First-principles data

PBEsol predicts that Y2Ir2Li [Immm] has a V/N of 19 A^3/atom.